Computed values

Y3ScAl4 (Im-3m) by DFT-HSE06 → energy of formation -0.47 eV per atom
chalcopyrite CuInSe2 (I-42d) by r2SCAN+rVV10 → energy of formation -0.54 eV per atom [experiment: formation enthalpy -200 kJ/mol]
YSc3Al4O12 (Pm) by SevenNet-0 (machine-learned potential) → energy of formation -3.30 eV per atom
A15 Ti3Ir (Pm-3n) by rSCAN (remark: doubtful: it includes the strain energy of another functional's geometry) → energy of formation -0.61 eV per atom
Ti2Co3Ni4Al5 (P4mm) by DFT-HSE06 (remark: doubtful: it includes the strain energy of another functional's geometry) → energy of formation -0.49 eV per atom
MnAl5 (P-62m) by DFT-HSE06 (remark: doubtful: it includes the strain energy of another functional's geometry) → energy of formation 0.20 eV per atom
Ta2NbW3Al2 (C2) by rev-vdW-DF2 (remark: doubtful: it includes the strain energy of another functional's geometry) → energy of formation -0.09 eV per atom
V2Pt3S3Se7 (Cm), sheet, layer number N = 1 by r2SCAN+D3(BJ)-ATM (remark: doubtful: it includes the strain energy of another functional's geometry) → energy of formation -0.54 eV per atom
Nb4BSi (P4/mcc) by MACE-MPA-0 (machine-learned potential) → energy of formation -0.56 eV per atom
Sn5GeSi5C (Cm) by DFT-PBEsol → energy of formation 0.31 eV per atom
Zr4TiIn3 (I4/mmm) by DFT-HSE06 (remark: doubtful: it includes the strain energy of another functional's geometry) → energy of formation -0.30 eV per atom
CaCu2Al2 (P4/nmm) by DFT-r2SCAN → energy of formation -0.28 eV per atom
Pb5SnS3Se3 (P3m1) by AM05 (remark: doubtful: it includes the strain energy of another functional's geometry) → energy of formation -0.48 eV per atom
PdSe (P4_2/mmc) by MACE-MPA-0 (machine-learned potential) → energy of formation -0.36 eV per atom
Al8C2S7O (Cm) by MACE-MPA-0 (machine-learned potential) → energy of formation -0.90 eV per atom
SrAg2Zn (R-3m) by BEEF-vdW (remark: doubtful: it includes the strain energy of another functional's geometry) → energy of formation -0.21 eV per atom